Simulation summary

Substitutional technetium on the titanium site ($\mathrm{Tc_{Ti}}$) in rutile TiO$_{2}$ in P4$_{2}$/mnm (charge -1, spin 1, about D2h symmetry, nucleus: Ti with 6 O at 1.86 to 2.05 Å, 2.84 Å from the atom with the most spin, mean of 2 alike) was studied in DFT-HSE06 (remark: hardly checked against measurements for such a metal; the orbital term is left out, and may be large), where its dipolar hyperfine constant T for ⁴⁷Ti (A∥ = a$_{iso}$ + 2T) equals 0.36 MHz. The aluminum-titanium pair ($\mathrm{Al_{Hf}}$–$\mathrm{Ti_{Hf}}$) in HfZrO$_{4}$ in Pc (polar orthorhombic phase, Hf and Zr in alternate (001) planes, charge -2, spin 1/2, about C1 symmetry, nucleus: Ti with 6 O at 1.98 to 2.19 Å, part of the defect and with the most spin) was studied in DD-PBE0 on HSE06 geometries (remark: transition-metal guests' couplings missed their lab check; the orbital term is left out, and may be large), where its dipolar hyperfine constant T for ⁴⁷Ti (A∥ = a$_{iso}$ + 2T) equals 16.1 MHz. Sc on Hf's site next to Ti on Hf's site in HfO2 in Pca21 (charge 0, spin 1/2, about C1 symmetry, nucleus: Ti with 7 O at 1.98 to 2.28 Å, part of the defect, 2.03 Å from the atom with the most spin) was studied in DD-PBE0 on HSE06 geometries (remark: transition-metal guests' couplings missed their lab check; a lower, rearranged state exists; the electron may be partly the host's own; the orbital term is left out, and may be large), where its dipolar hyperfine constant T for ⁴⁷Ti (A∥ = a$_{iso}$ + 2T) equals -0.21 MHz. Within DD-PBE0 on HSE06 geometries, the hafnium-titanium pair ($\mathrm{Hf_{Al}}$–$\mathrm{Ti_{Al}}$) in wurtzite AlN in P6$_{3}$mc (charge +1, spin 1/2, about Cs symmetry, nucleus: Ti with 4 N at 1.94 to 2.08 Å, part of the defect and with the most spin) (remark: transition-metal guests' couplings missed their lab check; the orbital term is left out, and may be large) is found to have a dipolar hyperfine constant T for ⁴⁷Ti (A∥ = a$_{iso}$ + 2T) of 14.5 MHz.